According to r2SCAN with spin–orbit coupling, AlHg$_2$CuSe$_4$ (space group I$\bar{4}$, #82) (remark: The undoped crystal's own electrons and holes change the coefficient by 10 μV/K or more up to 10¹⁸ per cm³ at 300 K, up to 10¹⁹ at 600 K and up to 10²⁰ at 900 K, and the second set's often at heavier doping and lower temperature too. Those values, of which some even have their sign reversed, hang on the gap, and on giving electrons and holes the same relaxation time. r2SCAN usually makes a gap too narrow. HSE06 gives these bands a gap of 0.82 eV) has a undoped conductivity over relaxation time (a, 300 K) of 0.094 ×10¹⁸ per Ω m s, a undoped conductivity over relaxation time (a, 600 K) of 0.79 ×10¹⁸ per Ω m s, a undoped conductivity over relaxation time (a, 900 K) of 2.0 ×10¹⁸ per Ω m s, a undoped conductivity over relaxation time (c, 300 K) of 0.077 ×10¹⁸ per Ω m s, a undoped conductivity over relaxation time (c, 600 K) of 0.66 ×10¹⁸ per Ω m s and a undoped conductivity over relaxation time (c, 900 K) of 1.7 ×10¹⁸ per Ω m s.
At the r²SCAN level, Nd$_3$Sb$_5$O$_{12}$ (space group I$\bar{4}$3m, #217) shows a static dielectric constant of 20.
According to r²SCAN, Cu$_3$POSe$_3$ (space group Cm, #8) (remark: signs depend on the cell's orientation) has a piezoelectric stress coefficient (e11) of -0.41 C/m², a piezoelectric stress coefficient (e12) of -0.02 C/m², a piezoelectric stress coefficient (e13) of -0.21 C/m², a piezoelectric stress coefficient (e15) of 0.30 C/m², a piezoelectric stress coefficient (e24) of 0.20 C/m² and a piezoelectric stress coefficient (e26) of 0.02 C/m².
According to r²SCAN, Sc2InN (space group P63/mmc) has a highest phonon energy of 61 meV.